First-principles data

Within HSE06, the cobalt interstitial (Coᵢ) in monoclinic hafnium oxide (space group P2₁/c) (in its lowest form at each charge) (remark: not checked against measurements) is found to have a charge-state transition level (3+/2+) referenced to the VBM of 1.05 eV, a pressure derivative of the (+3/+2) level position above the valence-band maximum of -12 meV/GPa and a d(EC − ET)/dp, +3/+2 level of 12 meV/GPa.

The band of the Si-H stretch of SiH bonded to three Si (2 modes per cell) at the reacting site after the step SbH3(g) → SbH2* + H* (at two bonded surface atoms (bare Si and bare Si)) on otherwise H-covered Si(110) (1.3 nm² cell) was studied in PBEsol (remark: not checked against measurements; the product may have lower forms), where its surface-normal component of the infrared intensity per cell equals 12 km/mol.

Within r2SCAN+rVV10, La/Nb co-substituted Pca2₁ HfO₂ (La on 3.12% of cation sites, Nb on 3.12% of cation sites) (stress-free, one quasi-random Hf30LaNbO64 cell, uniform polarization reversal with the polar and spacer layers swapping roles) (remark: another path to the same state is lower) is found to have a volume per cation at the transition state of 35.46 Å³ and a calculated bandgap energy (at the transition state) of 3.88 eV.

Within r2SCAN+rVV10, (cyclopentadienyl)tris(dimethylamido)hafnium adsorbed on a full inhibitor layer of trimethoxy(propyl)silane (bound by Si(nPr)(OMe)3 → SiC5H13O2* + CH2O* + ½ H2; 2.0 per nm²) on clean W(110) surface (1.48 nm² cell) (remark: not checked against measurements) is found to have a molecular ΔE_ads (negative for binding) of -0.92 eV.

dissociative electron ionisation of an isolated CoOF molecule into CoF⁺, atomic oxygen and 2 outgoing electrons was studied in B2GP-PLYP-D3(BJ)//ωB97X-D3(BJ) (remark: not checked against measurements), where its Eth (thermochemical, 0 K) equals 13.25 eV.

the vapor-phase elimination of atomic Cl from MoSCl to give MoS was studied in r2SCAN-D4//ωB97X-D3(BJ) (remark: not checked against measurements), where its dissociation energy at 0 K equals 4.47 eV.

silicon carbide (space group P6₃mc) (4H polytype, in shear on (10-11) along [-12-10], other stresses relaxed) was studied in r²SCAN (remark: this method missed its lab check), where its theoretical strength in shear τth (first local maximum of the Cauchy stress) equals 40.3 GPa and its ratio of ideal shear strength to shear modulus equals 0.195.

Within ωB97M(2)//PBE0-D3(BJ), the gas-phase reaction CrCp(CO)2(NO) → CrCp(CO)(NO) + CO (remark: this method missed its lab check; far from the other functionals; a ground state's spin is unsure) is found to have a bond dissociation energy at 298 K (as an enthalpy) of 306.4 kJ mol⁻¹.

Within RPBE//rev-vdW-DF2, Cu3Au-type TiZn₃ (remark: not checked against measurements) is found to have an enthalpy of formation at 298 K (harmonic approximation) of -0.181 eV atom⁻¹.

the gas-phase ion-pair formation e⁻ + SnMeEt → SnEt⁺ + CH3⁻ + e⁻ was studied in B2GP-PLYP-D3(BJ)//ωB97X-D3(BJ) (remark: not checked against measurements), where its Eth (thermochemical, 0 K) equals 9.02 eV.

BH/Ir(111) was studied in rev-vdW-DF2 (remark: this method missed its lab check), where its E_form using BH₃ gas and H₂ gas as references equals -2.21 eV.

A C atom (in C5H13OSi; bonded to H, O and 2 C) of the adsorbed product of the step O-SiMe2(NMe2)* + iPrOH → O-SiMe2(OiPr)* + HNMe2 (earlier: SiMe2(NMe2)2 binds at O-H and loses NMe2 as HNMe2) on (101) surface of α-cristobalite SiO₂ with a single-silanol density of 4.9 nm⁻² (coverage 0.61 per nm²) was studied in r2SCAN+rVV10 (remark: the product may have lower forms), where its d(C–H) equals 1.10 Å, its d(C–O) equals 1.46 Å, its lower end of the C–C bond-length range equals 1.51 Å, its maximum C–C bond length equals 1.52 Å and its z − z(top heavy atom of the adsorbate-free surface) equals 2.3 Å.

Within a mean-field microkinetic model on RPBE//rev-vdW-DF2 (worse than guessing on published processes), thermal ALD of molybdenum films on Mo(321) by sequential exposures to Mo(N(CH₃)₂)4 and SiH₄ (doses: 10 Pa for 2 s then 100 Pa for 10 s, with 5 s purges) (remark: this model missed its lab check; every site acts as a step edge in the model; the model has no sink for the precursor's carbon, so any that stays limits growth; saturation is unsure, as dense layers rebuild the surface; no growth of Mo, with solid MoSi2 favoured; that may be false, as this functional puts deposition too far uphill) is found to have a net Mo growth per cycle at 100 °C of 0.00 atoms/nm², a net Mo growth per cycle at 200 °C of 0.00 atoms/nm², a net Mo growth per cycle at 300 °C of 0.00 atoms/nm² and a net Mo growth per cycle at 400 °C of 0.00 atoms/nm².

CH₃ adsorbed on the fluorinated α-Al₂O₃(0001) surface with a bridging F density of 15.3 nm⁻² (coverage 0.73 per nm², intact) was studied in RPBE-D3//r2SCAN+rVV10 (remark: not checked against measurements), where its adsorbate binding energy Eb (more negative = stronger binding) equals -0.12 eV.

Within ωB97X-D3(BJ), gaseous ZrCl3(OtBu) (name: (tert-butoxo)trichlorozirconium) is found to have a zero-point energy of 3.543 eV.

gaseous TaI5 (name: tantalum pentaiodide) was studied in ωB97M-V//ωB97X-D3(BJ), where its contribution of iodine 5p atomic orbitals to the molecular orbital that loses an electron on vertical ionization equals 100 % and its r_rms of the orbital vacated on vertical ionisation equals 2.6 Å.

Within transition-state theory on r2SCAN+rVV10, the reaction [C2H3O2]* + Hf(NMe2)4 → NMe2* + [C2H3O2]Hf(NMe2)3* (Hf(NMe2)4 = tetrakis(dimethylamido)hafnium) at a full inhibitor layer of acetic acid (bound by AcOH → C2H3O2* + ½ H2; 7.6 per nm²) on clean Ru(0001) surface (1.57 nm² cell, gas at 10 Pa) (remark: not checked against measurements; from a constrained structure, not a true saddle; with estimated vibrations) is found to have a base-10 logarithm of the Arrhenius A factor for reaction from the adsorbed precursor state in s⁻¹ at 250 °C of 8.6 and a log k (base 10, k in s⁻¹) for the surface reaction from the adsorbed state at 250 °C of -35.7.

Aluminum at the titanium position (Al_Ti) in antiferrodistortive strontium titanate (charge -1, atom: O with 1 Ti at 1.92 Å, 1 Al at 1.93 Å and 4 Sr at 2.69 to 2.77 Å, 1.9 Å from the defect) was studied in HSE06 ΔSCF on r2SCAN geometries (remark: such values missed their lab check), where its O 1s core-level shift relative to the same site in the perfect crystal equals -0.08 eV and its O 1s BE shift referenced to the mean over O sites in the pristine host equals -0.07 eV.

A missing nitrogen atom (v_N) in wurtzite aluminum nitride (charge +2, spin 1/2, about C3v symmetry) was studied in DD-PBE0 on HSE06 geometries, where its total net spin on aluminum atoms equals 0.72 electrons and its total net spin on nitrogen atoms equals 0.28 electrons.

Within PBEsol ΔSCF on r2SCAN+rVV10 geometries, an Al atom (bonded to O and 2 C, and to O of the surface) of intact adsorbed AlMe2(OiPr) on OH-terminated amorphous InGaZnO₄ (6.9 OH nm⁻²) (coverage 0.86 per nm²) (remark: not checked against measurements; one small patch, and a learned potential made the glass; the surface is metastable, as it has a lower form; a bond of the surface opens) is found to have a ΔBE(Al 2p3/2) vs. Al bonded to O and 2 C in AlMe2(OiPr) gas of -1.80 eV.

Within CCSD(T)//ωB97X-D3(BJ), the gas-phase reaction e + RuCl₂Br₂ → RuCl₂Br + Br⁺ + 2e (remark: not checked against measurements; some of this molecule's thresholds have a large triples correction) is found to have an Eth (thermochemical, 0 K) of 13.60 eV.

the gas-phase dissociative ionization e⁻ + Si(vinyl)Cl → Si(vinyl)⁺ + Cl + 2 e⁻ was studied in ωB97M-V//ωB97X-D3(BJ) (remark: not checked against measurements), where its Eth (thermochemical, 0 K) equals 11.18 eV.

Within r2SCAN+rVV10, one triplet O2 molecule in silicon oxycarbide (amorphous, 9 at% C, 0 at% H, model formula Si₄₂C₁₀O₆₄) (at one cell's lowest site, centred 3.08 Å from the nearest atom of the undisturbed glass, closest contact O to O 3.02 Å, at rest) (remark: the glass is a bond-switching model; the search can miss sites where the gas takes an electron or reacts) is found to have a Bader charge q_mol of the molecule of -0.02 e, a molecular spin moment ratio μ_mol/μ_free of 0.99, a molecular bond length of 1.224 Å, a displacement of the most displaced atom of the amorphous host of 0.01 Å and a strain energy stored in the glass of 0.00 eV.

the gas-phase reaction e + BFBr₂ → BFBr + Br⁺ + 2e was studied in B2GP-PLYP-D3(BJ)//ωB97X-D3(BJ) (remark: not checked against measurements), where its Eth (thermochemical, 0 K) equals 15.91 eV.